Relaxed structures from a DFT study of interstitial Cu at the As core of the 90° Shockley partial in AlAs (F-43m)

They can include metastable forms and reference structures, such as a clean host or a free molecule. Learned potentials proposed many of the starting structures, and made any amorphous part.

The defect in the dipole's cell (Al288As288Cu, net moment 1 μB), relaxed in r2SCAN:
577
Lattice="19.6482 -19.728 0.0167 22.0094 19.728 -0.0284 0 0 16.0645" pbc="T T T"
As 10.985 -10.296 0.01
As 20.337 -6.994 0.004
As 27.238 -6.982 0.003
Al 22.657 -6.161 0.003
Al 29.548 -6.186 0.018
Al 8.615 -6.138 0.01
As 8.524 -3.678 0.013
As 22.772 -3.701 0.005
As 29.619 -3.725 0.022
Al 3.827 -2.865 0.003
Al 18.206 -2.882 -0.002
Al 25.091 -2.859 0.001
As 25.362 -0.406 0.012
Al 1.125 0.416 0.008
Al 7.934 0.407 0.04
As 35.47 2.814 0.001
As 21.187 2.869 -0.003
As 28.166 2.87 0.008
Al 23.518 3.71 -0.001
Al 16.689 3.759 -0.002
As 30.632 6.083 0.021
As 16.757 6.197 0.002
As 23.631 6.17 -0.003
Al 32.971 6.934 -0.012
Al 19.054 7.001 -0.004
Al 25.959 6.99 0.003
As 19.074 9.45 -0.004
As 25.999 9.454 -0.006
Al 14.462 10.227 0.015
Al 21.374 10.281 -0.012
Al 28.329 10.271 0
As 14.444 12.67 0.05
As 21.336 12.739 -0.02
As 28.305 12.738 -0.015
Al 16.742 13.469 -0.01
Al 23.641 13.566 -0.021
Al 18.923 16.818 -0.022
As 3.462 -0.417 0.07
Al 30.574 3.587 0.078
Al 31.943 -3.013 0.189
Al 13.969 0.62 0.252
As 32.52 -0.612 0.71
Al 11.645 0.615 1.354
As 34.807 -0.642 1.761
Al 12.193 -6.078 1.947
As 12.26 -3.589 1.854
As 28.786 -0.45 1.945
As 10.964 2.939 1.921
As 16.987 -16.848 2.005
Al 19.298 -16.015 2.013
As 19.178 -13.559 2.011
As 26.066 -13.52 1.99
Al 14.473 -12.777 2.012
Al 21.488 -12.735 2.012
As 14.474 -10.293 2.007
As 21.455 -10.276 2.009
As 28.338 -10.263 1.995
Al 16.811 -9.461 2.012
Al 30.654 -9.508 2.004
Al 9.828 -9.418 2.022
Al 23.761 -9.441 2.011
As 30.649 -7.078 2.009
As 16.855 -6.99 2.016
As 23.792 -6.985 2.009
As 9.845 -6.922 2.013
Al 19.192 -6.17 2.014
Al 26.103 -6.17 2.007
As 5.045 -3.673 2.018
As 19.319 -3.707 2.021
As 26.193 -3.711 2.004
Al 35.176 -3.069 2.005
Al 21.657 -2.867 2.015
Al 28.502 -2.911 2.012
Al 14.699 -2.83 1.98
As 21.94 -0.412 2.024
Al 17.539 0.404 2.027
Al 24.264 0.442 2.007
Al 39.405 0.434 1.994
As 4.229 2.87 1.996
As 17.764 2.862 2.004
As 24.659 2.886 2.016
Al 34.188 3.574 2.003
Al 20.067 3.701 2.01
Al 27.025 3.704 2.025
Al 6.486 3.761 1.96
Al 13.227 3.807 1.964
As 34.142 6.071 1.992
As 13.294 6.24 2
As 20.178 6.159 2.005
As 27.123 6.168 2.017
Al 8.71 7.028 1.954
Al 15.605 6.99 2.005
Al 22.487 6.999 2.006
Al 29.478 6.95 2.033
As 15.618 9.431 2.017
As 29.514 9.439 2.009
As 22.526 9.46 1.999
Al 17.918 10.244 2.007
Al 24.842 10.29 2
As 17.89 12.693 2.006
As 24.82 12.754 1.991
Al 20.177 13.539 1.994
Al 27.14 13.59 1.994
As 20.075 15.995 1.984
Al 22.357 16.845 1.981
As 22.062 19.302 2.001
Al 32.946 -6.309 2.101
Al 7.367 -2.798 2.053
As 15.267 -0.433 2.05
Al 4.662 0.426 2.054
As 31.747 2.775 2.12
As 32.91 -3.877 2.226
As 7.042 -0.347 2.182
Al 31.046 0.404 2.4
As 11.794 -0.398 3.661
Al 11.2 -2.774 3.919
As 38.164 -0.429 3.909
Al 27.697 0.411 3.932
Al 35.785 0.411 3.851
Al 9.852 3.806 3.937
As 20.455 -16.852 4.021
Al 22.753 -16.021 4.027
As 15.681 -13.571 4.014
As 22.635 -13.566 4.021
Al 18.007 -12.744 4.017
Al 24.93 -12.734 4.014
As 10.991 -10.284 4.025
As 17.983 -10.282 4.016
As 24.888 -10.284 4.016
Al 20.305 -9.457 4.017
Al 27.19 -9.482 4.008
Al 13.316 -9.417 4.007
As 20.346 -6.996 4.017
As 27.189 -7.045 4.015
As 13.34 -6.925 3.987
Al 29.506 -6.328 4.018
Al 22.664 -6.16 4.016
Al 15.699 -6.138 4.022
Al 8.69 -6.022 4.024
As 29.49 -3.911 4.001
As 36.316 -3.789 4.03
As 15.799 -3.669 4.031
As 22.786 -3.701 4.017
As 8.723 -3.502 4.03
Al 3.819 -2.874 4.021
Al 18.181 -2.866 4.028
Al 25.105 -2.871 4.012
As 3.5 -0.418 4.037
As 25.381 -0.414 4.002
Al 1.178 0.426 4.014
Al 14.08 0.398 4.003
As 28.196 2.844 4.038
As 14.318 2.867 3.956
As 21.187 2.875 4.024
As 35.461 2.852 3.983
As 7.561 3.014 3.996
Al 16.619 3.687 3.996
Al 23.517 3.721 4.021
Al 37.802 3.695 3.976
As 16.722 6.141 4.009
As 9.854 6.246 3.957
As 23.638 6.183 4.016
Al 12.152 7.03 3.999
Al 19.028 6.967 4.01
Al 25.968 7.013 4.019
Al 32.985 6.95 4.006
As 19.063 9.42 4.009
As 12.152 9.463 4.012
As 26.021 9.483 4.009
Al 14.472 10.205 4.032
Al 21.364 10.265 4.008
Al 28.355 10.317 4.008
As 21.335 12.723 4.001
As 28.367 12.805 3.997
Al 16.74 13.486 4.017
Al 23.638 13.557 3.999
As 23.527 16.014 3.99
Al 18.909 16.844 3.973
As 18.544 -0.42 4.087
Al 20.876 0.424 4.059
Al 30.611 3.62 4.122
As 30.641 6.106 4.063
As 14.463 12.635 4.065
Al 31.711 -3.049 4.221
Al 8.056 0.619 4.269
As 31.186 -0.628 4.729
Al 10.388 0.633 5.351
As 28.9 -0.608 5.805
As 34.852 -0.49 5.864
Al 39.332 0.417 5.929
As 10.968 2.96 5.926
Al 13.246 3.752 5.949
As 16.968 -16.857 6.014
Al 19.287 -16.027 6.026
As 19.17 -13.567 6.028
As 26.066 -13.516 6.038
Al 14.514 -12.732 6.023
Al 21.482 -12.743 6.029
As 14.495 -10.26 6.013
As 21.448 -10.283 6.028
As 28.341 -10.263 6.019
Al 23.754 -9.451 6.022
Al 30.651 -9.489 6.041
Al 9.83 -9.414 6.033
Al 16.829 -9.448 6.024
As 30.646 -7.054 6.049
As 16.872 -6.984 6.019
As 23.781 -6.998 6.027
As 9.845 -6.919 6.03
Al 19.209 -6.167 6.026
Al 26.093 -6.201 6.027
Al 12.192 -6.084 6.015
As 26.166 -3.75 6.028
As 5.03 -3.701 6.021
As 19.342 -3.708 6.024
As 12.249 -3.592 6.013
Al 28.481 -3.028 6.008
Al 35.145 -2.954 6.005
Al 21.683 -2.867 6.031
Al 7.342 -2.82 6.024
As 22.02 -0.418 6.042
Al 24.347 0.44 6.03
As 4.229 2.877 6.028
As 17.722 2.863 6.02
As 24.665 2.891 6.027
Al 20.045 3.697 6.024
Al 27.022 3.705 6.022
Al 34.277 3.688 6.025
Al 6.493 3.766 6.029
As 13.286 6.195 5.998
As 20.164 6.155 6.022
As 27.125 6.171 6.025
As 34.198 6.154 6.01
Al 8.714 7.023 5.978
Al 15.597 6.967 6.015
Al 22.478 6.993 6.021
Al 29.468 6.988 6.044
As 15.619 9.406 6.033
As 22.521 9.453 6.018
As 29.509 9.466 6.022
Al 17.918 10.229 6.016
Al 24.839 10.281 6.017
As 17.897 12.676 6.011
As 24.814 12.742 6.008
Al 20.176 13.548 6.003
Al 27.134 13.569 6.003
As 20.068 16.01 5.983
Al 22.352 16.855 5.991
As 22.039 19.314 5.972
Al 32.955 -6.306 6.08
As 32.927 -3.871 6.138
Al 14.657 -2.832 6.058
As 6.819 -0.411 6.133
As 14.978 -0.375 6.145
Al 4.531 0.421 6.082
Al 17.372 0.419 6.071
As 31.944 2.829 6.127
Al 32.627 0.442 6.377
As 10.368 -0.387 7.69
Al 35.985 0.385 7.836
Al 10.87 -2.813 7.942
Al 9.877 3.796 7.938
As 20.442 -16.854 8.038
Al 22.738 -16.019 8.044
As 15.683 -13.566 8.034
As 22.636 -13.558 8.039
Al 18.008 -12.739 8.038
Al 24.922 -12.69 8.031
As 10.991 -10.274 8.045
As 17.983 -10.274 8.037
As 24.901 -10.242 8.033
Al 20.307 -9.452 8.037
Al 13.327 -9.443 8.027
Al 27.211 -9.439 8.027
As 13.37 -6.966 8.005
As 20.349 -6.989 8.039
As 27.237 -6.987 8.037
Al 15.72 -6.164 8.03
Al 22.671 -6.156 8.04
Al 8.625 -6.129 8.043
As 36.309 -3.81 7.986
As 8.543 -3.661 8.046
As 15.849 -3.702 8.028
As 22.805 -3.694 8.04
Al 3.834 -2.863 8.038
Al 18.213 -2.882 8.035
Al 25.135 -2.858 8.04
As 18.554 -0.434 8.03
As 25.561 -0.411 7.973
As 38.293 -0.44 7.959
Al 1.127 0.418 8.042
Al 20.882 0.42 8.026
Al 27.956 0.419 7.971
As 35.478 2.82 8.013
As 7.636 2.893 8.016
As 21.18 2.872 8.029
As 28.236 2.865 8.002
As 14.342 3.029 8.014
Al 16.667 3.745 8.03
Al 23.515 3.715 8.031
Al 37.8 3.697 8.005
As 30.646 6.127 8.042
As 9.854 6.231 7.986
As 16.736 6.185 8.034
As 23.63 6.174 8.03
Al 12.158 7.003 8.009
Al 19.041 6.993 8.031
Al 25.962 6.991 8.034
Al 32.989 6.963 8.021
As 12.154 9.439 8.025
As 19.067 9.443 8.032
As 26.003 9.456 8.027
Al 14.469 10.201 8.039
Al 21.368 10.279 8.024
Al 28.332 10.278 8.035
As 21.335 12.738 8.016
As 28.313 12.748 8.02
Al 16.737 13.473 8.007
Al 23.642 13.567 8.014
As 23.534 16.026 8.002
Al 18.908 16.824 7.989
Al 29.549 -6.198 8.056
As 29.614 -3.735 8.053
As 3.469 -0.415 8.104
Al 8.007 0.434 8.086
Al 30.629 3.647 8.081
As 14.454 12.634 8.061
Al 31.944 -3.028 8.199
Al 14.061 0.633 8.198
As 32.509 -0.62 8.61
Al 11.519 0.644 9.568
As 34.81 -0.643 9.706
As 12.254 -3.606 9.901
As 16.978 -16.854 10.035
Al 19.289 -16.019 10.046
As 19.175 -13.561 10.045
As 26.066 -13.512 10.024
Al 14.476 -12.777 10.043
Al 21.486 -12.734 10.046
As 14.478 -10.292 10.04
As 21.459 -10.274 10.043
As 28.337 -10.258 10.033
Al 16.814 -9.46 10.046
Al 30.647 -9.494 10.047
Al 23.766 -9.436 10.046
As 23.805 -6.98 10.046
Al 19.2 -6.168 10.047
Al 26.117 -6.157 10.046
Al 12.192 -6.095 9.986
As 26.229 -3.699 10.049
Al 35.167 -3.071 10.004
Al 14.681 -2.856 10.013
Al 21.679 -2.864 10.043
As 22.006 -0.412 10.024
As 28.872 -0.435 10.045
Al 17.493 0.416 10.044
Al 24.366 0.425 9.985
Al 39.341 0.421 9.992
As 4.236 2.873 10.031
As 17.744 2.868 10.037
As 24.68 2.877 10.024
As 10.956 2.982 9.968
Al 34.183 3.57 10.018
Al 20.059 3.703 10.039
Al 27.05 3.679 10.033
Al 6.49 3.771 10.001
Al 13.233 3.82 10.036
As 34.15 6.071 10.019
As 13.29 6.246 10.039
As 20.171 6.16 10.038
As 27.133 6.15 10.034
Al 8.709 7.033 9.994
Al 15.605 6.992 10.047
Al 22.483 6.998 10.038
As 29.514 9.44 10.043
As 22.524 9.46 10.033
Al 17.912 10.25 10.038
Al 24.842 10.29 10.033
As 17.879 12.701 10.031
As 24.821 12.755 10.025
Al 20.167 13.546 10.022
Al 27.142 13.592 10.03
As 20.057 16.003 10.004
Al 22.341 16.848 10.006
As 22.016 19.303 10.008
Al 9.829 -9.421 10.06
As 30.641 -7.061 10.061
As 16.861 -6.987 10.051
As 9.842 -6.924 10.051
Al 32.957 -6.349 10.103
As 5.051 -3.669 10.054
As 19.335 -3.704 10.052
Al 28.545 -2.889 10.068
Al 7.373 -2.792 10.087
As 15.174 -0.427 10.088
Al 4.673 0.43 10.082
As 31.754 2.81 10.109
Al 29.482 6.951 10.064
As 15.615 9.43 10.056
As 32.934 -3.945 10.192
As 7.068 -0.337 10.204
Al 31.167 0.413 10.359
As 11.809 -0.418 11.776
As 38.136 -0.427 11.934
Al 35.702 0.351 11.868
As 20.45 -16.852 12.05
As 15.667 -13.595 12.047
Al 24.933 -12.719 12.049
As 17.979 -10.292 12.049
Al 13.314 -9.428 12.043
Al 27.205 -9.445 12.045
As 20.349 -7 12.05
As 13.339 -6.933 12.025
As 36.302 -3.778 12.05
As 22.798 -3.702 12.049
Al 11.186 -2.805 11.968
As 3.471 -0.418 12.041
As 25.393 -0.414 12.019
Al 1.145 0.422 12.022
Al 20.878 0.418 12.046
As 35.426 2.804 12.005
As 14.322 2.877 12.013
As 21.192 2.869 12.04
As 7.559 3.022 12.036
Al 16.626 3.695 12.047
Al 23.528 3.705 12.037
Al 37.772 3.664 12.008
Al 9.847 3.813 12.02
As 23.642 6.171 12.039
As 9.855 6.251 11.996
Al 32.983 6.928 12.039
Al 12.153 7.036 12.046
Al 19.028 6.972 12.046
Al 25.973 6.999 12.04
As 19.059 9.427 12.042
As 12.152 9.469 12.047
As 26.022 9.472 12.036
Al 21.36 10.269 12.04
Al 28.355 10.309 12.044
As 21.326 12.728 12.03
As 28.364 12.799 12.032
Al 16.731 13.498 12.044
Al 23.631 13.558 12.029
As 23.515 16.016 12.016
Al 18.896 16.854 11.999
Al 22.748 -16.016 12.057
As 22.638 -13.559 12.052
Al 17.995 -12.757 12.051
As 10.991 -10.302 12.06
As 24.902 -10.265 12.05
Al 20.302 -9.461 12.051
As 27.223 -6.999 12.056
Al 22.667 -6.159 12.051
Al 29.532 -6.216 12.068
Al 15.696 -6.139 12.053
Al 8.686 -6.028 12.063
As 29.575 -3.776 12.08
As 15.795 -3.664 12.063
As 8.713 -3.506 12.07
Al 3.808 -2.872 12.05
Al 18.18 -2.867 12.051
Al 25.121 -2.865 12.057
As 18.522 -0.418 12.09
Al 14.085 0.417 12.107
Al 27.723 0.398 12.062
As 28.185 2.845 12.064
Al 30.593 3.602 12.121
As 16.722 6.148 12.051
As 30.638 6.092 12.095
Al 14.47 10.216 12.073
As 14.455 12.647 12.103
Al 31.853 -2.963 12.167
As 32.331 -0.597 12.186
Al 8.045 0.625 12.312
Al 10.353 0.62 13.441
Cu 30.697 0.533 13.49
As 16.955 -16.867 14.046
As 14.481 -10.29 14.046
As 16.863 -6.995 14.048
As 5.018 -3.706 14.049
As 19.33 -3.713 14.049
As 21.988 -0.421 14.047
Al 24.312 0.432 14.04
Al 39.318 0.406 13.955
As 10.982 2.947 13.981
Al 34.23 3.593 14.046
Al 13.264 3.747 14.029
Al 20.058 3.69 14.049
As 34.166 6.082 14.047
As 13.29 6.194 14.035
Al 8.713 7.033 14.017
Al 22.485 6.987 14.047
As 22.521 9.448 14.045
Al 17.916 10.238 14.05
Al 24.838 10.275 14.044
As 17.888 12.685 14.042
As 24.808 12.737 14.035
Al 20.169 13.552 14.035
Al 27.126 13.565 14.035
As 20.056 16.014 14.013
Al 22.342 16.856 14.021
As 22.032 19.316 13.999
Al 19.275 -16.033 14.055
As 19.167 -13.572 14.059
As 26.065 -13.511 14.071
Al 14.487 -12.771 14.055
Al 21.48 -12.742 14.06
As 21.451 -10.282 14.06
As 28.345 -10.251 14.051
Al 16.816 -9.463 14.054
Al 30.653 -9.467 14.07
Al 9.828 -9.425 14.065
Al 23.758 -9.442 14.055
As 23.791 -6.988 14.061
As 30.655 -7.029 14.079
As 9.843 -6.928 14.065
Al 32.959 -6.262 14.122
Al 19.2 -6.173 14.053
Al 26.1 -6.166 14.063
Al 12.189 -6.085 14.052
As 26.2 -3.717 14.074
As 12.249 -3.591 14.057
Al 35.18 -2.97 14.071
Al 21.67 -2.872 14.052
Al 28.504 -2.885 14.072
Al 7.326 -2.815 14.063
Al 14.659 -2.809 14.094
As 28.724 -0.47 14.083
As 35.097 -0.5 14.051
As 6.759 -0.413 14.137
Al 4.488 0.418 14.092
Al 17.366 0.414 14.106
As 4.219 2.879 14.056
As 17.74 2.859 14.053
As 24.661 2.882 14.053
Al 27.016 3.707 14.059
Al 6.484 3.769 14.069
As 20.172 6.152 14.051
As 27.119 6.171 14.056
Al 15.597 6.978 14.061
Al 29.467 6.967 14.082
As 15.615 9.42 14.075
As 29.509 9.45 14.057
As 32.934 -3.825 14.177
As 14.985 -0.36 14.226
As 31.844 2.716 14.172
Al 32.845 0.311 14.453
As 10.222 -0.413 15.717
As 13.366 -6.975 16.036
Al 10.838 -2.797 15.968
As 38.38 -0.443 16.045
Al 27.684 0.443 16.029
Al 36.097 0.403 16.025
As 7.628 2.882 16.043
Al 37.796 3.697 16.039
Al 9.875 3.783 15.99
As 9.853 6.225 16.014
Al 12.158 7.003 16.041
As 12.157 9.44 16.047
As 23.529 16.025 16.03
As 20.436 -16.857 16.067
Al 22.731 -16.02 16.074
As 15.677 -13.57 16.067
As 22.635 -13.558 16.069
Al 18.005 -12.743 16.068
Al 24.921 -12.689 16.064
As 17.977 -10.279 16.067
As 24.902 -10.241 16.065
Al 13.319 -9.454 16.056
Al 20.301 -9.455 16.067
Al 27.211 -9.433 16.058
Al 15.715 -6.166 16.059
As 36.322 -3.819 16.057
As 15.846 -3.706 16.056
As 18.566 -0.438 16.054
Al 20.88 0.419 16.05
As 14.404 3.016 16.05
